GaMoO5Sr (C2/c, #15) was studied in r²SCAN+U (remark: has imaginary modes; without LO-TO splitting), where its highest Γ-point phonon frequency equals 806 cm^-1.